Simulation summary

A surface Ru atom (bonded to 9 Ru, and to C and Ga of the adsorbate; 0.1 Å above the adsorbate-free surface's top heavy atom; one of 3 alike) beside intact adsorbed GaEt3 on uncovered (0001) face of ruthenium (coverage 0.99 per nm²) was studied in r2SCAN+rVV10 (remark: at best metastable, as a reacted form is lower), where its shortest bond length Ru-Ru equals 2.61 Å, its longest bond length Ru-Ru equals 2.81 Å, its bond length Ru-C (to the adsorbate) equals 2.56 Å and its bond length Ru-Ga (to the adsorbate) equals 2.60 Å.